Simulation summary

1. planar-constrained hexagonal h-GaN with 16.7% of the cations replaced by Ca and 16.7% by Si, stress-free, one quasi-random Ga32Ca8Si8N48 cell: PBEsol (remark: not checked against measurements) a 3.405 Å, cell length c 4.605 Å
2. m-HfO2(001), clean surface, etch step HF(g) → F (on 2 Hf) + H (on 1 O) (HF splitting its H-F bond, starting over Hf and O), 1.06 nm² cell: r2SCAN+rVV10 (remark: not checked against measurements; no saddle was found; the surface is metastable, as it has a lower form) activation energy from the initial state 0.00 eV
3. amorphous In-Zn oxide (In:Zn = 1:2), O atom (neighbours Zn at 2.00 Å (which has 4 O), Zn at 2.06 Å (5 O), In at 2.13 Å (5 O), In at 2.19 Å (6 O); H at 2.25 Å; 2.24 Å from the defect) at interstitial H (charge 0; as H on metal; nearest metals Zn at 1.8 Å, Zn at 1.8 Å, Zn at 1.9 Å, Zn at 2.8 Å and In at 3.2 Å): LAK on r2SCAN geometries (remark: a learned potential made the glass; this form is never the stable one in HSE06) ¹⁷O isotropic hyperfine coupling constant -41.9 MHz, ¹⁷O hyperfine tensor eigenvalue closest to zero -24.7 MHz, ¹⁷O hyperfine tensor eigenvalue of second-largest magnitude -25.2 MHz, largest-magnitude principal value of the ¹⁷O hyperfine tensor -75.7 MHz
4. decomposition of surface-bound MoO2Cl2 to surface-bound MoOCl2 and O on Mo(110) with 14.3 coadsorbed Zn atoms per nm², 1.12 nm² cell: harmonic transition-state theory on r2SCAN+rVV10//rev-vdW-DF2 (remark: the same calculation in rev-vdW-DF2 missed its lab check on clean surfaces' barriers; may be too fast, as any rise to the separated fragments isn't counted) log10 k_fwd (s⁻¹) at 200 °C -2.2, log10 k_fwd (s⁻¹) at 300 °C 0.4, log10 k_fwd (s⁻¹) at 400 °C 2.2, log10 of the reactive sticking coefficient at 300 °C -1.2
5. interfacial Cu in the Rh(111)/bcc-Ta(110) coincidence-lattice supercell, one solute atom per 0.75 nm², matched at 6:5 surface cells, rotated by 19.5°, Ta strained by -0.4% and -2.4%: RPBE (remark: the same calculation in r2SCAN missed its lab check; an idealized interface, with no sites tried inside the Ta; the conductor would break within itself first) Rice-Wang strengthening energy per solute atom (positive = strengthening, negative = embrittling), solute remaining on the Ta surface -0.36 eV
6. breaking of the silicon-silicon bond in SiH(SiH3)2-SiH3 (a molecular model of silicon) by the F⁻ ion in water, 3 further explicit waters, etchant at 1 mol/L, direct path with no adduct: ωB97M-V/C-PCM//B3LYP-D4 (remark: this method missed its lab check) relative Gibbs energy of the pre-reactive complex (25 °C, separated reactants as zero) 36.9 kJ/mol, Gibbs energy of the first transition state relative to the separated reactants (Si-F forms, Si-O forms and Si-Si breaks, 25 °C) 114.8 kJ/mol, relative Gibbs energy ΔG of the intermediate (bond cleaved, incoming group bound to the central atom, 25 °C, separated reactants as zero) 99.0 kJ/mol, G_rel of the 2nd TS (H transfer, 25 °C, reference: reactants at infinite separation) 102.7 kJ/mol, free energy of the product complex with respect to the isolated reactants at 25 °C -19.5 kJ/mol
7. In–As bond cleavage in In(OH)2(H2O)-AsH2 (a cluster model of InAs) by HBr in aqueous solution, 3 further explicit waters, etchant at 1 mol/L, its parts already together, a path on which the metal first binds the new group: DLPNO-CCSD(T)/CBS//B3LYP-D4 plus ωB97M-V/SMD solvation (remark: this method missed its lab check; the change with temperature is unreliable; the metal has fewer neighbors than in many solids, so may react far more easily than its film; the metal may hold too few waters; ωB97M-V's barriers on metals are below measured ones) per-bond log10 TST rate (rate in s⁻¹) for 1 M preassociated etchant at T = 80 °C -3.4
8. gaseous TeOF⁺, cation of: fluorooxotellurium: ωB97M-V//ωB97X-D3(BJ) spin multiplicity of the lowest electronic state 1
9. amorphous In-Ga-Zn oxide (In:Ga:Zn = 2:2:1), Ga atom (bonded to 5 O; 3.63 Å from the defect) at interstitial H (charge -1; as H on metal; nearest metals Zn at 1.6 Å, In at 2.3 Å, In at 2.6 Å, Ga at 3.4 Å and In at 3.6 Å): r2SCAN (remark: such values missed their lab check; a learned potential made the glass; usually not the lowest form at this charge) ⁷¹Ga quadrupole coupling constant (C_Q) -12.8 MHz, η_Q 0.49
10. dissociation of adsorbed SiH3F into adsorbed SiH3 and F on Rh(111): rev-vdW-DF2 (remark: this method missed its lab check; it probably has a faster way to split; only an estimate, as no saddle converged; a reactant or product has no intact minimum) transition-state level on the energy profile, with the gas-phase reactant as zero -0.17 eV
11. 0.25 ML O(fcc)/Ir(111)-(2×2), surface Ir atom (bonded to 9 Ir, and to C of the adsorbate; 1.1 Å below the adsorbate-free surface's top heavy atom) beside intact adsorbed Pt(MeCp)Me3, coverage 0.98 per nm²: r2SCAN ΔSCF on r2SCAN+rVV10 geometries (remark: its lab check passed, but had no case like this) Fermi-referenced Ir 4f7/2 XPS binding energy calibrated to a single measured peak 60.32 eV, Ir 4f7/2 CLS relative to the substrate component -0.48 eV, Ir 4f7/2 initial-state shift vs. the substrate line -0.60 eV, Ir 4f7/2 final-state shift vs. the substrate line 0.12 eV
12. the gas-phase dissociative ionization e⁻ + Si(O)H → SiO⁺ + H + 2 e⁻: r2SCAN-D4//ωB97X-D3(BJ) (remark: not checked against measurements) thermochemical threshold at 0 K 12.52 eV
13. hydrogen interstitial in a-InGaZnO4, mean over sites, Fermi level at the conduction band minimum, against ½H2: HSE06 (relaxed in HSE06) (remark: a learned potential made the glass; not checked against measurements) E^f (q = +1) -0.65 eV, defect formation energy ΔE_f(q = -1) with q = -1 limited to hydride geometries 1.06 eV
14. TaOI⁻(g) → TaO(g) + I⁻(g): ωB97M-V//ωB97X-D3(BJ) (remark: not checked against measurements) energy of dissociation at 0 K 1.81 eV
15. the gas-phase dissociative ionization e⁻ + MgCl(NCO) → MgCl + NCO⁺ + 2 e⁻: B2GP-PLYP-D3(BJ)//ωB97X-D3(BJ) (remark: not checked against measurements) thermochemical threshold at 0 K 16.51 eV
16. gas-phase reaction SiF2I2 → SiF2 + I2: PBE0-D3(BJ) (remark: not checked against measurements) 298 K enthalpy of reaction 287.8 kJ/mol, reaction entropy change, ΔS_r, at 298 K and 1 bar 154 J/(mol K)
17. amorphous Si2N2O with 1.7 NH2, 3.4 OH and 3.4 NH per nm², Si2H6 adsorbed, 1.18 nm² cell: HSE06-D3(BJ)//r2SCAN+rVV10 (remark: not checked against measurements; one patch of a glass that a learned potential made; the slab has a lower form) adsorption energy of the intact molecule, negative when bound -0.59 eV
18. a-InGaZnO (In:Ga:Zn = 1:1:4), In atom (bonded to 5 O; to 6 O without the defect; 3.83 Å from the defect) at an O vacancy holding two H (charge 0; as two H on metals; the missing O was bonded to 1 Ga and 2 Zn; nearest metals Zn at 1.8 Å, Zn at 1.9 Å, Ga at 2.4 Å, Zn at 3.3 Å and Ga at 3.3 Å): LAK on r2SCAN geometries (remark: such values missed their lab check, which had only other elements; a learned potential made the glass; the sign means little, as η is near 1) ¹¹⁵In NQCC (C_Q) 225 MHz
19. unmodified copper (111), ordered monolayer of the thiol C6H6S (R-SH → RS* + ½ H2, R = phenyl): r2SCAN+rVV10 on rev-vdW-DF2 geometries (remark: not checked against measurements; without the metal adatoms that real thiolates bind; a small difference, which magnifies errors) reaction energy ΔE_r per molecule inserted into the monolayer (from 3.64 to 4.55 molecules/nm², negative if downhill) -1.3 eV, reaction energy ΔE_r per molecule inserted into the monolayer (from 4.55 to 5.21 molecules/nm², negative if downhill) 0.0 eV
20. GaN (P63mc) with O on 2.78% of the N sites (1.2×10²¹ cm⁻³), periodic array of neutral dopants, at the undoped r2SCAN lattice, site symmetry 3m: r2SCAN (remark: not checked against measurements) mean radius R_1 of the first coordination shell of O 2.019 Å, smallest interatomic separation between O and its nearest neighbors (NN) 2.017 Å, longest bond length around O 2.026 Å, displacement of the O atom from its ideal lattice site 0.01 Å, average distance from the original host atom to its nearest neighbors before substitution 1.948 Å
21. abstraction reaction TaF5 + SiH3 → TaF4 + SiH3F in the gas phase: ωB97X-D3(BJ) length of the reacting Ta–F bond in the first reactant 1.85 Å, Ta–F Mayer bond order in the first reactant (reacting bond) 1.07, first reactant's Hirshfeld charge on tantalum 1.04 e
22. wurtzite GaN (space group P63mc), interstitial Co, charge +2, spin 3/2, about C3v symmetry, nucleus: N with 4 Ga at 2.00 to 2.09 Å and 1 Co at 2.04 Å, 2.04 Å from the atom with the most spin, mean of 3 alike: HSE06 (remark: the sign means little, as η is near 1) ¹⁴N nuclear quadrupole coupling constant -0.50 MHz, quadrupolar asymmetry parameter η_Q 0.90
23. AlN (amorphous), reaction Al-N + HF → Al-F + H-N of one molecule with one Al-N bond, at one 1.86 Å bond picked for a low product, with the attacked Al bonded to 4 N, and the leaving N to 4 Al at angles of 94°, 101° and 139° to the bond: r2SCAN+rVV10 (remark: a learned potential made the glass; other bonds change too; the molecule falls apart with no barrier; the attacked bond doesn't fully break) zero-point energy correction to the reaction energy (relative to the free gas and the empty glass) 0.14 eV
24. Al0.67Sc0.33N (wurtzite), Y content 16.7% of cation sites, (0001) film at -1% biaxial strain, one quasi-random Al24Sc16Y8N48 cell, single domain: PBEsol (remark: not checked against measurements) 33 component of the piezoelectric stress tensor e 2.84 C/m², 31 component of the piezoelectric stress tensor e -0.84 C/m², 15 component of the piezoelectric stress tensor e -0.30 C/m², effective thin-film piezoelectric coefficient e31,f -3.15 C/m²